When the (112) surface plane of Ga4Sr in I4/mmm, No. 139 is calculated with RPBE, the RPBE E_ads(NH3, molecular) is -0.53 eV.
When the (510) surface plane of Sc5O2 in C2/c, No. 15 is calculated with RPBE, the RPBE E_ads(NH3, molecular) is -0.65 eV.
When the (131) surface plane of Sc3SiTe2 in C2/m, No. 12 is calculated with RPBE, the RPBE E_ads(NH3, molecular) is -0.76 eV.
When the (001) surface of Ba4Zn3Al in Pmm2 is calculated with RPBE, the RPBE E_ads(NH3, molecular) is -0.40 eV.